{"compound": "Cr5W", "space_group": "No. 12", "method": "HSE12s", "calculated band gap Eg [eV]": 0.00}
{"compound": "PtTa", "space_group": "No. 129", "system": "(110) facet, 9.4 Å thick film", "method": "r²SCAN+D3(BJ)", "DOS within ~0.2 eV of EF [states/eV per atom]": 0.739}
{"compound": "Ra2Si", "space_group": "No. 225", "method": "DFT-PBEsol", "formation energy [eV atom⁻¹]": -0.16}
{"compound": "FeAlGe", "space_group": "I4mm", "system": "Sb substituting for Ge, 1 in 9", "method": "DFT (LDA)", "remark": "doubtful: it includes the strain energy of another functional's geometry", "substitutional energy [eV]": 1.63}